Task: estimate the rev-vdW-DF2 result for the reaction Ru(cyclo[CH2CHCHCHCHCH])(PhEt)* → Ru(PhEt)* + cyclo[CH2CHCHCHCHCH]* on Ru(0001) (PhEt: ethylbenzene) (remark: the saddle has no imaginary mode on a rigid slab; the barrier may be far too high, as the path may not begin at the reactant's lowest pose; DFT didn't follow the whole path).
Answer: dTS(Ru-C), breaking bond 2.16 Å, Q_ads^TS (Bader, net) -0.59 e and ΔE_ZPE‡ for the forward reaction -0.04 eV

Q: What does rev-vdW-DF2 give for Al(CH3)I2 adsorbed on Cu(111)?
A: The zero-point energy change on adsorption (ΔZPE) is 0 eV, the net charge of the adsorbed species by Bader analysis is 0.24 e, the Δφ on adsorption at 0.9 nm² per adsorbate is -0.43 eV and the highest unscaled harmonic adsorbate frequency ω_max is 3026 cm^-1.